Q: What does r²SCAN+rVV10 give for a gain peak (mostly the Si-H stretch of SiH bonded to three Ir) in the infrared difference spectrum (after less before, reacting groups only, field normal to the surface, 20 cm-1 line width) of the step SiH3* → SiH2* + H* (earlier: SiH4 dissociates at its bond to H) on bare Ir(111) (1.0 nm² cell) (remark: such values missed their lab check in r2SCAN+rVV10; one H had left the Si atom beforehand, which the equation doesn't show; the product may have lower forms)?
A: The harmonic vibrational frequency is 2222 cm⁻¹.

Q: What does rev-vdW-DF2 give for the band of the bend of CH bonded to two C and O (mixed with the umbrella of CH3 bonded to C; 2 modes per cell) at the reacting site after the step O-AlMe(OiPr)* + H2O → O-Al(OH)(OiPr)* + CH4 (earlier: AlMe2(OiPr) monomer binds at O-H and loses Me as CH4) on InGaZnO4 (amorphous, surface OH: 6.9 nm⁻²) (supercell cross-section 1.2 nm²) (remark: such values missed their lab check in r2SCAN+rVV10; one small patch, and a learned potential made the glass; the product may have lower forms)?
A: The harmonic vibrational frequency (intensity-weighted average) is 1336 cm⁻¹.

Task: estimate the rev-vdW-DF2 result for the band of the bend of OH bonded to Si (the lower in wavenumber of 2 such; 2 modes per cell) at the reacting site before the step O-H* + O-HfCl3* → (O)2HfCl2* + HCl (earlier: HfCl4 binds at O-H and loses Cl as HCl) on SiO2 (amorphous, surface OH: 4.1 nm⁻²) (supercell cross-section 1.5 nm²) (remark: such values missed their lab check in r2SCAN+rVV10; one small patch, and a learned potential made the glass).
Answer: harmonic vibrational frequency (intensity-weighted average) 855 cm⁻¹

Q: What does rev-vdW-DF2 give for the band of the O-H stretch of hydrogen-bonded OH bonded to two Al and Ti (the lower in wavenumber of 2 such; one mode per cell) at the reacting site after the step O-SiMe3* + TiCl4 → O-TiCl3* + SiMe3Cl (earlier: SiMe3(NMe2) binds at O-H and loses NMe2 as HNMe2) on hydroxylated (0001) surface of α-Al2O3 at a bridging OH coverage of 15.3 nm⁻² (supercell cross-section 1.4 nm²) (remark: such values missed their lab check in r2SCAN+rVV10; the product may have lower forms)?
A: The harmonic vibrational frequency is 3260 cm⁻¹.

Task: estimate the HSE06 at r²SCAN's lattice result for the C–Y complex (CO–YZr) in baddeleyite (ZrO2) (charge +2, at a 3-fold site of O, C1 symmetry, local vibrational mode: the highest of 2, mainly a stretch of O-C) (remark: its lab check passed, but had no case like this).
Answer: harmonic frequency 1125 cm⁻¹

Task: estimate the PBEsol result for the band of the bend of OH bonded to two Hf (the highest in wavenumber of 5 such; one mode per cell) at the reacting site after the step O-H* + O-HfCl3* → (O)2HfCl2* + HCl (earlier: HfCl4 binds at O-H and loses Cl as HCl) on amorphous HfO2 with 6.7 OH per nm² (1.2 nm² cell) (remark: such values missed their lab check in r2SCAN+rVV10; one small patch, and a learned potential made the glass; the product may have lower forms).
Answer: harmonic vibrational frequency 934 cm⁻¹

Task: estimate the r²SCAN+rVV10 result for a loss peak (mostly the scissor of NH2 bonded to Si) in the infrared difference spectrum (after less before, reacting groups only, field normal to the surface, 20 cm-1 line width) of the step N-H* + Mo(NtBu)2(NMe2)2 → N-Mo(NtBu)2(NMe2)* + HNMe2 on β-Si3N4(0001) with 6.0 NH2/nm² and 6.0 NH/nm² (supercell cross-section 1.5 nm²) (remark: such values missed their lab check in r2SCAN+rVV10; the product may have lower forms).
Answer: harmonic vibrational frequency 1530 cm⁻¹

Task: estimate the rev-vdW-DF2 result for the band of the Si-H stretch of SiH bonded to two Ge and Si (one mode per cell) at the reacting site before the step H* + H* → H2(g) (at neighbouring atoms of two dimers in one row (Si-H and Si-H)) on otherwise clean Si0.25Ge0.75(001)-2×1 (supercell cross-section 2.5 nm²).
Answer: harmonic vibrational frequency 2081 cm⁻¹

Q: What does rev-vdW-DF2 give for the band of the O-H stretch of weakly hydrogen-bonded OH bonded to Hf and three Mg (the lower in wavenumber of 2 such; one mode per cell) at the reacting site after the step O-H* + Hf(NMe2)4 → O-Hf(NMe2)3* + HNMe2 on MgO(111) bearing 13.1 bridging OH per nm² (supercell cross-section 0.9 nm²) (remark: such values missed their lab check in r2SCAN+rVV10; the product may have lower forms)?
A: The harmonic vibrational frequency is 3598 cm⁻¹.

Q: What does PBEsol at r²SCAN's lattice give for the Be–H complex (Be_{Al}–H_{i}) in AlN (charge 0, C3v symmetry, local vibrational mode: the only one, mainly a stretch of N-H)?
A: The harmonic frequency is 3390 cm⁻¹.

Q: What does rev-vdW-DF2 give for the band of the symmetric Hf-Cl stretch of Cl bonded to Hf (one mode per cell) at the reacting site after the step HfCl3* → HfCl2* + Cl* (earlier: HfCl4 dissociates at its bond to Cl) on clean (100) face of silicon with p(2×2)-ordered buckled dimers (supercell cross-section 1.2 nm²) (remark: the product may have lower forms)?
A: The harmonic vibrational frequency is 375 cm⁻¹.

Q: What does rev-vdW-DF2 give for the band of the O-H stretch of weakly hydrogen-bonded OH bonded to Hf and two La (one mode per cell) at the reacting site before the step O-HfCl3* + H2O → O-HfCl2(OH)* + HCl (earlier: HfCl4 binds at O-H and loses Cl as HCl) on hydroxylated hexagonal La2O3(0001) surface with 10.0 OH/nm² (supercell cross-section 1.2 nm²) (remark: such values missed their lab check in r2SCAN+rVV10; one of several forms of this termination)?
A: The harmonic vibrational frequency is 3561 cm⁻¹.

Task: estimate the r²SCAN+rVV10 result for the band of the bend of OH bonded to Si (mixed with the Si-O stretch of OH bonded to Si; motion of the slab's own bonds; one mode per cell) at the reacting site before the step O-H* + MoO2Cl2 → O-MoO2Cl* + HCl on Si0.5Ge0.5(100), with OH on each dimer's Si and H on its Ge, on alternate sides of the row (supercell cross-section 1.2 nm²) (remark: one random arrangement of the alloy).
Answer: harmonic vibrational frequency 886 cm⁻¹

Task: estimate the PBEsol result for the band of the in-plane vibration of H bonded to three Mo (mixed with the up-and-down vibration of H bonded to three Mo; the higher in wavenumber of 2 such; one mode per cell) at the reacting site after the step Et* → CH2=CH2* + H* (earlier: Et is adsorbed alone) on clean Mo(110) surface (supercell cross-section 1.1 nm²) (remark: such values missed their lab check in r2SCAN+rVV10; the product may have lower forms).
Answer: harmonic vibrational frequency 866 cm⁻¹

Task: estimate the r2SCAN result for Ti on Hf's site next to interstitial H in HfSiO4 (space group I41/amd) (charge 0, C1 symmetry, local vibrational mode: the highest of 3, mainly a stretch of O-H).
Answer: harmonic frequency 3400 cm⁻¹, harmonic vibrational frequency of the deuterated defect (H → D) 2474 cm⁻¹ and harmonic LVM frequency with one ¹⁶O located 0.98 Å from the defect H replaced by ¹⁸O 3389 cm⁻¹

Task: estimate the HSE06 at r²SCAN's lattice result for B on Ga's site next to interstitial Be in wurtzite GaN (space group P63mc) (charge 0, C1 but nearly Cs symmetry, local vibrational mode: the 2nd highest of 13).
Answer: harmonic frequency 1001 cm⁻¹

Task: estimate the PBEsol at r²SCAN's lattice result for Be on Ga's site next to N on As's site in zinc-blende GaAs (space group F-43m) (charge -1, C3v symmetry, local vibrational mode: the 3rd highest of 4).
Answer: harmonic vibrational frequency (64-site supercell, single k-point) 376 cm⁻¹

Task: estimate the rev-vdW-DF2 result for the band of the symmetric Hf-O stretch of O bonded to Hf and three Zn (mixed with the Zn-O stretch of O bonded to Hf and three Zn; one mode per cell) at the reacting site after the step HfCl4 → HfCl3* + Cl* on clean (10-10) facet of wurtzite ZnO (supercell cross-section 1.3 nm²) (remark: such values missed their lab check in r2SCAN+rVV10; the product may have lower forms).
Answer: harmonic vibrational frequency 610 cm⁻¹

Q: What does rev-vdW-DF2 give for the band of the antisymmetric C-H stretch of CH3 bonded to C (6 modes per cell) at the reacting site after the step SiH3(NiPr2) → SiH3* + NiPr2* on clean Ru(0001) surface (supercell cross-section 1.0 nm²) (remark: such values missed their lab check in r2SCAN+rVV10; the product may have lower forms)?
A: The harmonic vibrational frequency (intensity-weighted average) is 3031 cm⁻¹.

Q: What does PBEsol at r²SCAN's lattice give for the N–S complex (NP–SP) in GaP (charge +1, Cs symmetry, local vibrational mode: the highest of 3)?
A: The harmonic vibrational frequency (64-site supercell, single k-point) is 491 cm⁻¹.

Q: What does r2SCAN give for the Ga–N complex (GaGe–NGe) in Ge (at the measured lattice, charge 0, C3v symmetry, local vibrational mode: the highest of 2, 2-fold degenerate)?
A: The harmonic frequency is 414 cm⁻¹, the harmonic vibrational frequency (64-site supercell, single k-point) is 414 cm⁻¹ and the harmonic frequency ω with nitrogen-15 substituted for the defect's nitrogen-14 atom is 401 cm⁻¹.